DFT results

| formula | symmetry | system | method | remark | calculated direct gap Eg,dir [eV] |
|---|---|---|---|---|---|
| Mg2Hg2Se3Te | P3m1 | +2% biaxial strain in the (0001) plane | AM05 | doubtful: the gap is so narrow that the bands may be crossed or inverted | 0.029 |